DFT results

Ba₂SrTiSn₂O₉ (P-3m1, trigonal) | DFT-HSE06 (remark: doubtful: the cell and its end members may not have kept one structure) | formation energy referenced to the P-3m1 phases of Ba₃TiSn₂O₉ and Sr₃TiSn₂O₉: 3.144 meV per atom